First-principles data

HSE12 run on trigonal Ti6Bi2N [P-3m1] finished: near-Fermi-level density of states (DOS, window half-width ≈ 0.4 eV) = 0.554 states/eV per atom